Computed values

LAK on r2SCAN geometries gives an O atom (bonded to 1 In and 2 Ga at 1.80 to 2.25 Å) in a-InGaZnO₄ (low density, 5.53 g/cc) (defect-free, quenched sample 1) (remark: such values missed their lab check; a learned potential made the glass) an oxygen-17 quadrupolar coupling C_Q of 4.34 MHz.